DFT results

rMS-RPBEl gives NbRuIrCo (space group No. 47) (-1.6% biaxial strain in the (001) plane) a density of electronic states g(E) within roughly 0.2 eV on either side of the Fermi level of 0.776 states/eV per atom, an avg. Fermi velocity vF of 4.160 10⁵ m/s, an E(ε) − E(0) of 11.65 meV per atom and an average in-plane normal stress (+ tensile, − compressive) of -8.346 GPa.